crystal & case & method & remark & adsorption energy (negative if bound) [eV] & change in adsorption energy from the clean surface (positive if weaker) [eV] \\
\hline
CoCp(CO)2 adsorbed on Co/Si-terminated CoSi(100) precovered with 1.9 (Cp) per nm² & cell cross-section 1.56 nm^2 & optB88-vdW//rev-vdW-DF2 & the same calculation in rev-vdW-DF2 missed its lab check on clean surfaces; an adsorbed state may be short-lived & -2.01 & 0.26 \\